DFT results

HSE gives Y replacing Al complexed with the H interstitial in α-alumina (R-3c) (charge 0, spin 1/2, about C1 symmetry, nucleus: Al with 6 O at 1.87 to 1.97 Å and 1 H at 1.91 Å, 1.91 Å from the atom with the most spin) (remark: this charge is never the stable one; the isotropic part lacks core polarization) an isotropic hyperfine parameter a for ²⁷Al of -28.6 MHz and a b(²⁷Al) = (A∥ − A_iso)/2 of 3.25 MHz.

HSE gives Hf replacing Al complexed with Sc replacing Al in aluminum nitride (charge -1, spin 1, about Cs symmetry, nucleus: Al with 4 N at 1.84 to 1.89 Å, 3.24 Å from the atom with the most spin, mean of 2 alike) (remark: the isotropic part lacks core polarization) an isotropic hyperfine parameter a for ²⁷Al of 15.4 MHz and a b(²⁷Al) = (A∥ − A_iso)/2 of 0.87 MHz.